Calculated properties

r²SCAN+U+rVV10 gives Sn<sub>2</sub>W<sub>3</sub>Cl<sub>14</sub> (space group P1) a shortest W–Cl distance of 2.31 Å and a shortest Sn–Cl distance of 2.42 Å.
r²SCAN+rVV10 gives Cs<sub>2</sub>ReOCl<sub>5</sub> (space group I4mm) a shortest Re–O distance of 1.68 Å, a shortest Re–Cl distance of 2.39 Å and a shortest Cs–Cl distance of 3.55 Å.
r²SCAN predicts that Sr6Cu2Sn7 (space group C2/m) has a shortest Cu–Sn distance of 2.72 Å, a Sn–Sn nearest-neighbor distance of 2.91 Å, a shortest Sr–Cu distance of 3.35 Å and a shortest Sr–Sn distance of 3.40 Å.
r²SCAN+rVV10 gives Rb<sub>3</sub>Y<sub>2</sub>ScS<sub>6</sub> (space group C2/m) a shortest Sc–S distance of 2.64 Å, a shortest Y–S distance of 2.75 Å and a shortest Rb–S distance of 3.26 Å.
r²SCAN predicts that ZnSnO<sub>3</sub> (space group R-3c) has a shortest Zn–O distance of 1.92 Å and a shortest Sn–O distance of 2.06 Å.
r²SCAN predicts that Mg<sub>2</sub>Mn<sub>12</sub>P<sub>7</sub> (space group P-6) has a shortest Mn–P distance of 2.29 Å and a shortest Mg–P distance of 2.79 Å.
r²SCAN gives Zr<sub>4</sub>Ru<sub>7</sub>P<sub>6</sub> (space group Im-3m) a shortest Ru–P distance of 2.45 Å and a shortest Zr–Ru distance of 2.81 Å.
r²SCAN+U predicts that KMn(SO<sub>4</sub>)<sub>2</sub> (space group C2/m) has a shortest S–O distance of 1.45 Å, a shortest Mn–O distance of 1.95 Å and a shortest K–O distance of 2.84 Å.